Computed values

Compound  Symmetry  System  Method  Remark  Result
non-crystalline In–Ga–Zn oxide with [In]:[Ga]:[Zn] = 1:2:1  -  Zn atom (bonded to 4 O; 3.25 Å from the defect) at an O vacancy (charge +2; the missing O was bonded to 2 Ga and 1 Zn; nearest metals Ga at 1.9 Å, Zn at 2.3 Å, Ga at 2.6 Å, Zn at 3.2 Å and Zn at 3.2 Å)  LAK on r²SCAN geometries  such values missed their lab check; a learned potential made the glass; the sign means little, as η is near 1  quadrupole coupling C_Q of ⁶⁷Zn 28.5 MHz
bare Mo(110)  -  band of the antisymmetric deformation of CH3 bonded to In and Mo (the lower in wavenumber of 2 such; one mode per cell) at the reacting site after the step InMe3 → InMe2* + Me*, 1.1 nm² cell  r²SCAN+rVV10  such values missed their lab check in r2SCAN+rVV10; the product may have lower forms  harmonic wavenumber 1290 cm-1; harmonic wavenumber with D in place of H 933 cm-1
the reaction H2O* → OH* + H* on Ru(10-15) precovered with 1.8 (EtCp) per nm²  -  1.69 nm² cell  RPBE//rev-vdW-DF2  the clean surface's cell may differ in width  energy of the transition state less that on the clean surface, both relative to the gas 0.29 eV
the reaction Pt(CH3)3(Cp)* → Pt(CH2)(CH3)2(Cp)* + H* on Si-terminated PtSi(011) (axes b < a < c) precovered with 17.7 Pt per nm²  -  1.58 nm² cell  harmonic transition-state theory on optB88-vdW//rev-vdW-DF2  the same calculation in rev-vdW-DF2 missed its lab check on clean surfaces' barriers; an adsorbed state may be short-lived; the barrier may be far too high, as the path may not begin at the reactant's lowest pose; may be too fast, as any rise to the separated fragments isn't counted  log10 of the forward rate constant in s⁻¹ (200 °C) 6.4; log10 of the forward rate constant in s⁻¹ (300 °C) 7.7; log10 of the forward rate constant in s⁻¹ (400 °C) 8.5
bulk GaP (F-43m) in which 1.56% of the gallium sites are occupied by carbon (impurity density 3.9×10²⁰ cm⁻³)  -  neutral dopants on a regular lattice, r2SCAN cell of the dopant-free crystal, SOC off  TASK on r²SCAN geometries  not checked against measurements  theoretical mean energy of the majority-spin impurity band in the gap (above the valence band edge) 1.59 eV; theoretical bottom of the majority-spin impurity band in the gap (above the valence band edge) 1.25 eV; theoretical top of the majority-spin impurity band in the gap (above the valence band edge) 1.69 eV; filling of the majority-spin impurity band in the gap 64 %; share on C of the majority-spin impurity band in the gap 20 %; share on C's neighbors of the majority-spin impurity band in the gap 35 %
amorphous In-Ga-Zn oxide (In:Ga:Zn = 1:3:2)  -  O atom (bonded to 1 In and 2 Ga; 2.86 Å from the defect) at interstitial H (charge -1; as a hydroxyl; nearest metals Ga at 2.4 Å, Ga at 2.7 Å, Ga at 2.7 Å, Zn at 2.7 Å and Zn at 2.7 Å)  LAK on r²SCAN geometries  such values missed their lab check; a learned potential made the glass; metals trap two of the electrons, and in HSE06 such forms are almost never as stable as charge +1; includes a lasting rearrangement of the glass  quadrupole coupling C_Q of ¹⁷O 5.73 MHz
amorphous InGaO_x (In/Ga = 1/5)  -  In atom (bonded to 5 O; to 4 O without the defect; 3.99 Å from the defect) at interstitial H (charge -1; as H on metal; nearest metals Ga at 1.7 Å, In at 1.8 Å, Ga at 2.3 Å, In at 2.8 Å and Ga at 3.6 Å)  r2SCAN  not checked against measurements; a learned potential made the glass; usually not the lowest form at this charge; without the cell's charged background, about 0.2 eV higher per unit of positive charge; with the core hole its sign may differ  initial-state In 1s binding-energy shift (relative to its element's mean in the defect-free film) 0.07 eV; initial-state In 1s binding-energy shift (relative to the same atom without the defect) -0.24 eV
interstitial H in a non-crystalline In-Ga-Sn mixed oxide (In:Ga:Sn = 1:1:1 by moles of metal)  -  mean value over the sites  HISS  a learned potential made the glass; not checked against measurements; in r2SCAN it would probably ionise first at some sites  lowest single-hop barrier (charge -1, H moves among the metals) 0.78 eV
CuI  F-43m, cubic  pure shear stress on the (111) plane in the [1-10] direction  r2SCAN  -  strain energy (at 42% shear strain) 135.2 meV/atom; strain energy (at 43.8% shear strain) 143.3 meV/atom
one Y atom inserted into a silicon-rich a-SiN:H network containing 13% hydrogen  -  charge state +1, averaged over cells  HSE06 on r²SCAN geometries  not checked against measurements; the glass is a bond-switching model  barrier to migrate 10 Å from its lowest site 3.46 eV
otherwise H-covered Si(110)  -  band of the Si-H stretch of SiH bonded to three Si (2 modes per cell) beside the reacting site before the step SiH3CH3(g) → SiH3* + CH3* (at two bonded surface atoms (bare Si and bare Si)), 1.3 nm² cell  r²SCAN+rVV10  not checked against measurements  infrared intensity (per cell, field normal to the surface) 16 km/mol
4H-SiC  -  complex of an oxygen atom occupying a carbon lattice site and a germanium atom occupying a silicon lattice site, 4H polytype, charge +1, spin 1/2, on the hexagonal site of C and the quasi-cubic site of Si, about Cs symmetry, nucleus: C with 3 Si at 1.86 to 1.87 Å and 1 Ge at 1.93 Å, 1.93 Å from the atom with the most spin  HSE06  -  isotropic ¹³C hyperfine coupling a 11.8 MHz; axial ¹³C hyperfine coupling b (A∥ = a + 2b) 5.34 MHz; net spin on the atom (in its Voronoi cell) 0.057 electrons; net s spin on the atom (in its PAW sphere) 0.002 electrons; net p spin on the atom (in its PAW sphere) 0.022 electrons
a 3-atom Re cluster on bare Ge(100), with buckled dimers (p(2×2))  -  lowest form found, including any reaction with the surface  PBEsol  the same calculation in r2SCAN+rVV10 missed its lab check; an atom lies within the surface; may include a change of the surface itself; the lowest form lies wholly beneath the top layer; it reacts with the surface, and a lower structure may well be missing  binding energy per atom against isolated adatoms (positive if bound) 0.12 eV
H interstitial near the HfO2/GaN(0001) interface  -  depth 2.5 Å in GaN from interface 1 between Ga-face (0001) GaN and HfO2, coordinated by 1 N at q = +1, by 3 Ga at q = -1  HISS  one site in one model; the same calculation in HSE06 missed its lab check  transition level above valence band of GaN (+1/-1) 3.34 eV
oxygen interstitial near the heterointerface of an amorphous SiO2 film on amorphous InGaZnO4  -  4.7 Å from interface 1 inside amorphous InGaZnO4, coordinated by 1 Ga + 1 In + 1 O in the +2 charge state and by 2 Ga + 2 In in the -2 state  HSE06  one site in one model; the defect moves or rebonds away from this site; its depth differs with its charge; this method missed its lab check; includes rebonding  mass-weighted displacement ΔQ between the charge states (+2/0) 20.7 amu^½ Å
V single atom on a free-standing 1H-WS2 monolayer with a single O-for-S substitution in the top S layer  -  -  RPBE on r²SCAN+rVV10 geometries  not checked against measurements; assumes that the spin changes freely  barrier to pass through the sheet from where it lands (from above) 3.34 eV; barrier to pass through the sheet from where it lands (from below) 3.34 eV
the gas-phase dissociative electron attachment e⁻ + Ti(NMe2)3(SMe) → Ti(NMe2)3⁻ + SMe  -  -  PBE0-D3(BJ)//ωB97X-D3(BJ)  not checked against measurements; a ground state's spin is unsure  thermochemical threshold energy at 0 K 3.24 eV
Ti-doped Si (Fd-3m, 7.7×10²⁰ cm⁻³, 1.56 at.% substitutional Ti)  -  periodic impurity array (q = 0), undoped r2SCAN latt. params., site sym. -43m  r2SCAN  not checked against measurements  mean nearest-neighbor distance of Ti 2.499 Å; displacement of Ti from the lattice site 0.00 Å; mean nearest-neighbor distance of the replaced atom in the undoped host 2.357 Å
gas-phase formation of CuCl and TiCl3I from CuI and TiCl4 via ligand exchange  -  -  ωB97M-V on a saddle from the learned potential OrbMol-v2  not checked against measurements; DFT didn't confirm this saddle  transition-state electronic energy relative to the separated reactants (singlet path, step 1 of 2) -50.1 kJ/mol
surface reaction CH3N(CH3)CH2C(CH3)O* → CH3N(CH3)CHC(CH3)O* + H* over η2-CuAl(001) (Al/Cu termination, b < c < a setting)  -  -  harmonic transition-state theory on rev-vdW-DF2  this method missed its lab check on barriers; a much lower path may exist  log10 of the forward rate constant in s⁻¹ (200 °C) 2.2; log10 of the forward rate constant in s⁻¹ (300 °C) 4.4; log10 of the forward rate constant in s⁻¹ (400 °C) 5.9; log10 of the backward rate constant in s⁻¹ (300 °C, per site at unit coverages) 4.5; log10 of the reaction probability per collision from the gas (300 °C) 0.0
the aqueous cleavage of the Si-N bond of Si(NHSiH3)2(NH2)-NH2 (a cluster model of silicon nitride) by OH⁻ with N(CH3)4⁺  -  3 further explicit waters, etchant at 1 mol/L, its parts already together, associative path  PBE0-D3(BJ)/SMD//B3LYP-D4  this method missed its lab check; ωB97M-V's Si-N barriers are far below those from measured etch rates  Gibbs energy barrier at 25 °C (largest rise from the reactants or any minimum reached first) 51.8 kJ/mol; log10 of the Eyring rate per bond in s⁻¹ (25 °C, 1 mol/L of preassociated etchant) 3.7
adsorbate-free β-phase Ga2O3(010)  -  ordered monolayer of the sulfonic acid C4H10O3S (R-SO3H → RSO3* + H*, R = butyl, H* on a surface anion), coverage 4.37 molecules nm⁻², 3 per surface cell  optB88-vdW on rev-vdW-DF2 geometries  this kind of calculation missed its lab check; such changes were mostly too negative  change in work function on coating (the step in the vacuum level, with no band bending) -1.15 eV
a-HfO2/ML-WSe2  -  Hf atom (bonded to 6 O at 1.99 to 2.21 Å and 1 Cl at 2.64 Å; bonded to the added Cl; 2.3 Å into the amorphous HfO2 from the interface) at an O dangling bond (backed by two Hf) with Cl in place of the O (charge 0; 0.9 Å into the amorphous HfO2 from the interface) in a stack  HSE06 on HSE06+D3(BJ) geometries  one small model of the interface  intrinsic-atomic-orbital (IAO) charge of Hf (ground state) 1.49 e
amorphous Si2N2O with 1.7 NH2, 3.4 OH and 3.4 NH per nm²  -  surface O atom (bonded to H and Si, and to Hf of the adsorbate; donating an H bond to O; 1.3 Å below the adsorbate-free surface's top heavy atom) beside intact adsorbed Hf(OMe)4, coverage 0.85 per nm²  r²SCAN on r²SCAN+rVV10 geometries  one small patch, and a learned potential made the glass; the surface is metastable, as it has a lower form  Bader charge of O (ground state) -1.50 e; Bader charge of O (with the core hole, counting its charge) -0.89 e
InAlP2  P-4m2  Ir on In's site  DD-RSH-CAM  spin-orbit coupling matters here, and is left out; less sure for a partly filled d or f shell  transition level above valence band (+1/0) 0.79 eV; transition level below conduction band (+1/0) 1.59 eV; transition level above valence band (0/-1) 1.40 eV; transition level below conduction band (0/-1) 0.97 eV; transition level above valence band (-1/-2) 2.04 eV; transition level below conduction band (-1/-2) 0.34 eV
amorphous InGaZnO4 of low density (5.53 g/cm³)  -  O atom (bonded to 3 In and 1 Ga; to 3 In without the defect; 3.04 Å from the defect) at an O vacancy with one H 4.3 Å away (charge +1; as H on metal; the missing O was bonded to 3 Ga and 1 Zn; the metals nearest to the vacant site are Ga at 2.1 Å, Zn at 2.2 Å, Ga at 2.4 Å, Ga at 2.5 Å and Ga at 3.1 Å)  LAK on r²SCAN geometries  such values missed their lab check; a learned potential made the glass; the structure isn't a minimum in HSE06  quadrupole coupling C_Q of ¹⁷O 2.19 MHz
RhSi  Pnma, orthorhombic  carbon interstitial, ground-state site, C next to 3 Si and 2 Rh, Si displaced from lattice positions, C reference: diamond  r2SCAN  not checked against measurements  solution energy (without zero-point energy) 3.22 eV
Be-doped wurtzite ZnO with Be on 25% of cation sites  -  ε = -1% (biaxial), (0001) film, Zn36Be12O48 SQS supercell, collective wurtzite-to-wurtzite inversion via the layered-hexagonal geometry  LDA  the same calculation in r2SCAN+rVV10 missed its lab check; real films switch at far lower fields  intrinsic coercive field from the path's steepest slope (forward) 38.2 MV/cm; intrinsic coercive field from the path's steepest slope (backward) 39.4 MV/cm
(Mg, Ge)-codoped AlN in the rocksalt structure (16.7% and 16.7% of cation sites, respectively)  -  fully relaxed, single Al32Mg8Ge8N48 SQS  HSE06 on r²SCAN+rVV10 geometries  this method missed its lab check  theoretical band gap (counting any defect levels) 3.79 eV
Pd2Si  P-62m, hexagonal  Au dissolved, chemical-potential range limited by precipitation of the pure elements or by vacancies forming spontaneously, without other compounds as competing phases  r2SCAN  not checked against measurements; this route is in doubt  equilibrium activation energy of diffusion as an interstitial, from its most stable site (Pd-rich) 4.33 eV; equilibrium activation energy of diffusion as an interstitial, from its most stable site (Si-rich) 4.13 eV
Pb2ZrTiO6  R3m  Ag on Ti's site  r2SCAN  this charge state isn't settled  Bader charge of the Ag atom (defect charge -1) 1.29 e
reaction HCl* → Cl* + H* on Si-terminated IrSi(011) (axes b < a < c) precovered with 8.9 Cl per nm²  -  A = 1.57 nm²  harmonic transition-state theory on r²SCAN+rVV10//rev-vdW-DF2  the same calculation in rev-vdW-DF2 missed its lab check on clean surfaces' barriers  log10 of the forward rate constant in s⁻¹ (200 °C) 11.4; log10 of the forward rate constant in s⁻¹ (300 °C) 11.3; log10 of the forward rate constant in s⁻¹ (400 °C) 11.2; log10 of the backward rate constant in s⁻¹ (300 °C, per site at unit coverages) 4.7